Computed values

tetragonal Al₂AsP (P-4m2, #115); HSE06; theoretical energy band gap 1.90 eV